First-principles data

- monoclinic ZrO2(010) between TiN(001) electrodes with 5.5 more O per nm², mean line of the regular Zr atoms 3 to 5.5 Å from the metal in the monoclinic ZrO2(010) in a stack: PBEsol ΔSCF on r2SCAN geometries (remark: one small model of the interface; the oxide's binding energies are probably too high) Zr 3d binding energy relative to gas-phase ZrF4 (solid referenced to the Fermi level, gas to the vacuum level) -8.98 eV